First-principles data

vanadium digermanide (VGe2) (P6_222); PET-OMAD-S (machine-learned potential); single-crystal elastic constant C44 107.0 GPa; ν_H 0.205; polycrystalline longitudinal elastic wave velocity v_l 6.085 km/s; transverse elastic wave velocity in the polycrystal 3.706 km/s; Θ_D (elastic) 503.2 K